compound; symmetry; case; method; remark; dipolar ⁶³Cu hyperfine coupling A_dip (A∥ = A_iso + 2A_dip) [MHz]
wurtzite zinc(II) oxide; No. 186; lithium-on-zinc substitution next to a copper-on-zinc substitution, charge -1, spin 1/2, about Cs symmetry, nucleus: Cu with 4 O at 1.86 to 2.02 Å, part of the defect and with the most spin; r²SCAN on HSE06 geometries; "transition-metal guests' couplings missed their lab check; the orbital term is left out, and may be large"; 262